First-principles data

formula  symmetry  case  method  remark  result
amorphous mixed oxide of indium, gallium and zinc in the atomic proportions 2:1:2  -  Ga atom (bonded to 5 O; 3.26 Å from the defect) at interstitial H (charge +1; as a hydroxyl; nearest metals Ga at 2.3 Å, Ga at 2.5 Å, Zn at 2.7 Å, Ga at 3.3 Å and In at 3.3 Å)  r2SCAN meta-GGA  not checked against measurements; a learned potential made the glass; includes a lasting rearrangement of the glass; without the cell's charged background, about 0.2 eV higher per unit of positive charge; with the core hole its sign may differ  initial-state Ga 1s binding energy relative to the average for gallium in the defect-free film 0.08 eV; Ga 1s binding energy shift in the initial-state approximation, relative to the same atom without the defect 0.11 eV
ring-C6 adsorbed on Si-terminated tetragonal WSi2(112)  -  ring-C6: a ring of bare carbon atoms  RPBE//rev-vdW-DF2  the same calculation in rev-vdW-DF2 missed its lab check; the surface itself rearranges; a pose that displaces a surface atom is lower  E_form using CH₄ gas and H₂ gas as references 13.57 eV
Si replacing Ti in the TiN(001)/m-HfO₂(010)/TiN(001) stack with 3.7 additional O per square nanometre  -  outermost electrode layer at interface 1, site coordinated by 5 N + 1 O, 9.4×10¹³ cm⁻²  LAK  one site in one model  Bader charge of the Si atom 3.18 e
zincblende GeSi  F4̄3m  Ru_Si defect  r²SCAN with HSE06 band edges  a further charge may be stable; a charge may not be stable  max. stable charge state q 0.00 e; lowest stable charge state -1 e
single cobalt adatom on Co(0001) under a 3% biaxial compressive strain  -  -  transition-state theory on RPBE  not checked against measurements  single-path hopping rate in the most favorable direction at 25 °C 3.5e+10 s⁻¹; single-path hopping rate in the most favorable direction at 100 °C 8.2e+10 s⁻¹
H loss from cyclo[CCHCHCH(O)CHCH]* to the surface, giving cyclo[CCCHCH(O)CHCH]* + H*, on Ru(101̄5)  -  -  r²SCAN+rVV10//rev-vdW-DF2  the same calculation in rev-vdW-DF2 missed its lab check  E_a from the adsorbed reactant 0.74 eV
Cl-passivated Si(001)-2×1  -  band of the antisymmetric Ge-H stretch of GeH3 bonded to Ge (2 modes per cell) at the reacting site after the step GeH4(g) + Cl* → GeH3* + HCl(g) (at a surface Ge atom next to Si), computational cell 2.4 nm² in area  rev-vdW-DF2  the product may have lower forms  mean length of the bonds involved in the stretch 1.534 Å
monoclinic HfO2  P21/c  Rh on Hf's site, net spin 2 μB at charge +1 and 1 μB at charge 0  DD-r²SCAN  the spin is unsure; such values missed their lab check  E(q = +1, R_eq of q = 0) − E(q = +1, R_eq of q = +1) 0.78 eV; Huang–Rhys factor S for relaxation in charge state +1 from the geometry of charge state 0 22; effective harmonic phonon energy of the q = +1 potential energy curve in the +1/0 configuration coordinate diagram 27 meV; E(q = 0, R_eq of q = +1) − E(q = 0, R_eq of q = 0) 0.89 eV; Huang–Rhys factor S for relaxation in charge state 0 from the geometry of charge state +1 23; effective harmonic phonon energy of the q = 0 potential energy curve in the +1/0 configuration coordinate diagram 31 meV